At the RPBE level, O2 over Ru(0001) partly covered by a (2×2) O adlayer of one-quarter monolayer in hcp threefold hollows (molecular adsorbate, areal density 0.99 nm⁻²) (remark: at best metastable, as a reacted form is lower in r2SCAN+rVV10) shows a shortest adsorbate–surface O–Ru distance of 1.99 Å.